First-principles data

nitrogen substituting for silicon at the Al(001)/Si(001) interface, 1.69×10¹⁴/cm²
functional: r2SCAN
remark: another sort of site lies lower; the contact is strongly strained; a lone dopant may differ; an idealized interface; this method failed its lab check
energy on the substitutional site in the interior of Si relative to the main interface site: 2.40 eV
energy of an interstitial in Si away from the interface, relative to the main interface site: 2.23 eV
energy for Si-site substitution in the sixth atomic plane of Si with respect to the main interfacial site: 2.30 eV
site energy when replacing a host atom in the third silicon atomic layer, with the main interface site taken as zero: 1.68 eV
total energy with the impurity replacing Si in the first atomic layer of Si minus that with it at the main interface site: 0.00 eV
energy of an interstitial at the interface relative to the main interface site: -0.27 eV

Zn in place of Ge or Si at the interface of Ge on Si(110), 1.59×10¹⁴ per cm²
functional: r2SCAN
energy at the substitutional site in the second Ge atomic layer relative to the main interface site: 0.00 eV
energy on the substitutional site in the interior of Ge relative to the main interface site: -0.11 eV

interstitial lithium impurity at the film-substrate interface of Si₀.₇₅Ge₀.₂₅ on Si(110), 1.19×10¹⁴/cm²
functional: r2SCAN
remark: the alloy is an ordered stand-in
energy of an interstitial in Si away from the interface, relative to the main interface site: 0.06 eV
energy of an interstitial at the interface relative to the main interface site: 0.00 eV
E(interstitial in Si₀.₇₅Ge₀.₂₅ bulk) − E(main interface site): -0.01 eV

P in place of Si at the interface of SiO2 on 4H-SiC(0001), 1.74×10¹⁴ per cm²
functional: r2SCAN
remark: energies inside the oxide are probably several eV too high; an idealized interface; this method failed its lab check
energy difference between the impurity substituting for Si in the 4H-SiC bulk region and the impurity at the main interface site (bulk minus interface): 0.09 eV
E(Si site, 5th atomic layer of 4H-SiC) − E(main interface site): 0.05 eV
E(Si site, 3rd atomic layer of 4H-SiC) − E(main interface site): 0.00 eV
Si-substitutional impurity energy in the first 4H-SiC atomic layer at the interface, with the main interface site as zero: 0.64 eV
energy change on moving the impurity from the main interface site to the Si site in the bulk of SiO₂: 2.74 eV

Sc-for-Ti substitution at the TiSi/Si interface, TiSi(111) ∥ Si(001), 1.12×10¹⁴/cm²
functional: HSE06
remark: an idealized interface; the same calculation in r2SCAN failed its lab check
relative energy (Ti site in the 2nd atomic layer of TiSi vs. main interface site): 0.00 eV
energy change on moving the impurity from the main interface site to the Ti site in the bulk of TiSi: 0.74 eV

InAs on GaSb(001) with Cl incorporated interstitially at the interface, 1.33×10¹⁴/cm²
functional: r2SCAN
energy of an interstitial at the interface relative to the main interface site: 0.00 eV
E(interstitial in InAs bulk) − E(main interface site): 0.21 eV

interstitial oxygen impurity at the film-substrate interface of GaAs on Ge(001), 1.55×10¹⁴/cm²
functional: HSE06
remark: a nearly equal site gives another shift
energy of an interstitial in Ge away from the interface, relative to the main interface site: 0.11 eV
energy of an interstitial at the interface relative to the main interface site: 0.00 eV
E(interstitial in GaAs bulk) − E(main interface site): 0.55 eV

PtSi(001)/Si(001) interface with B substituted for Si, 0.84×10¹⁴/cm²
functional: r2SCAN
remark: another sort of site lies lower; an idealized interface; this method failed its lab check
energy on the substitutional site in the interior of Si relative to the main interface site: 0.65 eV
E(Si site, 7th Si atomic layer) − E(main interface site): 0.62 eV
site energy when replacing a host atom in the third silicon atomic layer, with the main interface site taken as zero: 0.43 eV
energy at the substitutional site in the second Si atomic layer relative to the main interface site: 0.27 eV
total energy with the impurity replacing Si in the first atomic layer of Si minus that with it at the main interface site: 0.00 eV
energy change on moving the impurity from the main interface site to the Pt site in the bulk of PtSi: 0.76 eV

Si-site P at the interface of TiSi₂(111) (C54 structure) with silicon (001), 1.12×10¹⁴/cm²
functional: r2SCAN
remark: an idealized interface; this method failed its lab check
energy difference between X_Si in bulk TiSi₂ (C54) and the impurity at the main interface site (bulk minus interface): 0.30 eV

Sb occupying the Si site at the SiO₂/Si(111) boundary, graded model, 1.95×10¹⁴/cm²
functional: r2SCAN
remark: a nearly equal site gives another shift; energies inside the oxide are probably several eV too high; an idealized interface; this method failed its lab check
energy on the substitutional site in the interior of Si relative to the main interface site: -0.09 eV
energy for Si-site substitution in the sixth atomic plane of Si with respect to the main interfacial site: -0.04 eV
site energy when replacing a host atom in the third silicon atomic layer, with the main interface site taken as zero: 0.00 eV
energy at the substitutional site in the second Si atomic layer relative to the main interface site: 0.10 eV
total energy with the impurity replacing Si in the first atomic layer of Si minus that with it at the main interface site: 1.09 eV
energy change on moving the impurity from the main interface site to the Si site in the bulk of SiO₂: 5.04 eV

CoSi₂(001)/Si₀.₅Ge₀.₅(001) interface with interstitial O, 1.62×10¹⁴/cm²
functional: r2SCAN
remark: the contact is strongly strained; an idealized interface; this method failed its lab check
E(interstitial in Si₀.₅Ge₀.₅ bulk) − E(main interface site): 0.11 eV
energy of an interstitial at the interface relative to the main interface site: 0.00 eV
energy change on moving the impurity from the main interface site to the Co site in the bulk of CoSi₂: 1.31 eV
E(interstitial in CoSi₂ bulk) − E(main interface site): 1.35 eV

As substituting for Ge or Si at the Si₀.₅Ge₀.₅/Si(110) heterointerface, 1.19×10¹⁴/cm²
functional: r2SCAN
remark: the alloy is an ordered stand-in
energy on the substitutional site in the interior of Si relative to the main interface site: -0.01 eV
relative energy when substituting for Si in the 5th Si atomic layer (main interface site = 0): 0.00 eV
site energy when replacing a host atom in the third silicon atomic layer, with the main interface site taken as zero: 0.01 eV
energy at the substitutional site in the second Si atomic layer relative to the main interface site: 0.00 eV
total energy with the impurity replacing Si in the first atomic layer of Si minus that with it at the main interface site: 0.02 eV
energy change on moving the impurity from the main interface site to the Ge site in the bulk of Si₀.₅Ge₀.₅: 0.02 eV